Computed values

Calculations on an O atom (bonded to 1 In and 2 Ga; 3.56 Å from the defect) at interstitial H (charge -1; as a hydroxyl; nearest metals Ga at 2.5 Å, Ga at 2.7 Å, In at 2.8 Å, In at 3.0 Å and Ga at 3.2 Å) in amorphous InGaZnO_x (In/Ga/Zn molar ratio 2/3/1) with LAK on r2SCAN geometries (remark: such values missed their lab check; a learned potential made the glass; it may ionize in a larger cell; metals trap two of the electrons, and in HSE06 such forms are almost never as stable as charge +1) yield a ¹⁷O quadrupolar coupling constant C_Q of 4.79 MHz.

With HSE06//r2SCAN+rVV10, we obtain for fluorinated α-Al2O3(0001), with 5.1 terminal F and 5.1 bridging F per nm² (remark: a thin slab's edges, which may be those of its other face) an absolute VBM position (vacuum level = 0) of -11.17 eV and a conduction-band minimum (CBM) referenced to vacuum of -3.56 eV.

Calculations on the gas-phase dissociative electron attachment e⁻ + Rh(acac)(C4H6) → Rh(C4H6) + acac⁻ (acac: acetylacetonato, ligand: butadiene) with r2SCAN-D4//ωB97X-D3(BJ) (remark: not checked against measurements) yield a thermochemical reaction threshold ΔE(0 K) of 1.85 eV.

Calculations on W_4/ZnO(10-10) (wurtzite, bare surface) with r2SCAN+rVV10 (remark: this method missed its lab check; reactions weren't searched for, so a lower one may exist) yield an energy difference E(surface bonds broken) − E(lowest intact form) of -1.86 eV.

With LAK on r2SCAN geometries, we obtain for an O atom (bonded to 1 In, 1 Ga and 2 Zn; 3.01 Å from the defect) at an O vacancy holding one H (charge -1; as H on metal; the missing O was bonded to 1 In, 1 Ga and 1 Zn; nearest metals Ga at 1.8 Å, Zn at 2.1 Å, In at 2.6 Å, Zn at 2.7 Å and Zn at 3.3 Å) in amorphous-phase InGaZnO4 (remark: such values missed their lab check; a learned potential made the glass; it may ionize in a larger cell; metals trap two of the electrons, and in HSE06 such forms are almost never as stable as charge +1; includes a lasting rearrangement of the glass) a ¹⁷O quadrupolar coupling constant C_Q of -2.40 MHz.

Calculations on F_i in OsAl (Pm-3m) (ground-state configuration, F adjacent to 2 Al and 2 Os, F2 gas as the F reservoir) with RPBE on rescaled r2SCAN geometries (remark: not checked against measurements) yield a dissolution energy neglecting zero-point vibrations of 1.59 eV and a ΔE_sol (with r2SCAN ZPE correction) of 1.62 eV.

With r2SCAN on HSE06 geometries, we obtain for the O_i–O_i complex in beta-gallium oxide (C2/m) (charge -1, spin 1/2, about Ci symmetry, nucleus: Ga with 5 O at 1.84 to 1.98 Å, 1.97 Å from the atom with the most spin, mean of 2 alike) (remark: this charge is never the stable one) a Voronoi atomic spin population ρ of -0.004 electrons.

Calculations on the reactant complex of the gas-phase reaction Ru(chd)(CO)2 + SiH3OH → RuH(OSiH3)(chd)(CO)2 (singlet; second reactant: a molecular model of a lone silanol, in its smallest model; surface modeled: silica; chd: 1,3-cyclohexadiene) with r2SCAN-D4//ωB97X-D3(BJ) (remark: not checked against measurements) yield an enthalpy change from the free reactants at 298 K of -111.2 kJ mol⁻¹.